Computed values

AgCu4AuSn2 (space group Amm2), neutral Sn-on-Cu antisite (site 1 of 2), 32-atom cell, from the pure elements / BEEF-vdW (remark: doubtful: it includes the strain energy of another functional's geometry) / formation enthalpy: 1.8 eV
Nb₂Ta₃C₅ (space group Immm), neutral vacant C site (site 1 of 3), 50-atom simulation cell, with respect to the elemental phases / HSE06 hybrid DFT (remark: doubtful: it includes the strain energy of another functional's geometry) / formation enthalpy: 0.4 eV